Computed values

Tl2MnCl5Br (I4mm) by r2SCAN+rVV10 => electron band mass 0.66 m0